We ran r2SCAN meta-GGA on Na6CoS4 [#186] and found that its m*_DOS (electrons) is 3.7 m0, its 300 K effective density of conduction-band states NC is 1.8e+20 per cm³, its gap to the next-higher conduction band in the same spin channel is 0.00 eV, its hole effective mass mh* is 11 m0, its hole density-of-states effective mass is 8.2 m0 and its valence-band effective DOS at 300 K is 5.9e+20 per cm³. When RbNaRuO4 [P21/m] is calculated with r2SCAN meta-GGA, the m*_DOS (electrons) is 16 m0, the 300 K effective density of conduction-band states NC is 1.7e+21 per cm³, the gap to the next-higher conduction band in the same spin channel is 0.01 eV, the hole density-of-states effective mass is 21 m0, the valence-band effective DOS at 300 K is 2.4e+21 per cm³ and the valence-band separation Ev1 − Ev2 within the VBM spin channel is 0.02 eV. We ran r²SCAN+rVV10 on Sr9As4S15 [R3m] and found that its m*_DOS (electrons) is 2.0 m0, its 300 K effective density of conduction-band states NC is 7e+19 per cm³, its energy separation between the two lowest conduction bands is 0.31 eV, its hole effective mass mh* is 3.6 m0, its hole density-of-states effective mass is 6.5 m0 and its valence-band effective DOS at 300 K is 4.1e+20 per cm³. When K2ReBr4Cl2 [C2/m] is calculated with r²SCAN+rVV10, the m*_DOS (electrons) is 3.5 m0, the 300 K effective density of conduction-band states NC is 1.7e+20 per cm³, the gap to the next-higher conduction band in the same spin channel is 0.03 eV, the hole effective mass mh* is 2.0 m0, the hole density-of-states effective mass is 2.8 m0 and the valence-band effective DOS at 300 K is 1.2e+20 per cm³. We ran r2SCAN meta-GGA on magnesium molybdate (MgMoO4) [#141] and found that its m*_DOS (electrons) is 1.7 m0, its 300 K effective density of conduction-band states NC is 5.6e+19 per cm³, its energy separation between the two lowest conduction bands is 0.26 eV, its hole effective mass mh* is 4.0 m0, its hole density-of-states effective mass is 7.1 m0 and its valence-band effective DOS at 300 K is 4.7e+20 per cm³. When SrB2Se4 [#9] is calculated with r2SCAN meta-GGA, the m*_DOS (electrons) is 1.9 m0, the 300 K effective density of conduction-band states NC is 6.7e+19 per cm³, the energy separation between the two lowest conduction bands is 0.42 eV, the hole effective mass mh* is 1.6 m0, the hole density-of-states effective mass is 1.7 m0 and the valence-band effective DOS at 300 K is 5.7e+19 per cm³. We ran r2SCAN meta-GGA on Ag2Mg2SeO6 [#12] and found that its m*_DOS (electrons) is 0.55 m0, its 300 K effective density of conduction-band states NC is 1e+19 per cm³, its energy separation between the two lowest conduction bands is 2.72 eV, its hole effective mass mh* is 2.0 m0, its hole density-of-states effective mass is 2.9 m0 and its valence-band effective DOS at 300 K is 1.3e+20 per cm³. We ran r2SCAN meta-GGA on KCdBO3 [#194] and found that its m*_DOS (electrons) is 0.47 m0, its 300 K effective density of conduction-band states NC is 8.1e+18 per cm³, its energy separation between the two lowest conduction bands is 1.60 eV, its hole effective mass mh* is 1.7 m0, its hole density-of-states effective mass is 2.4 m0 and its valence-band effective DOS at 300 K is 9.1e+19 per cm³.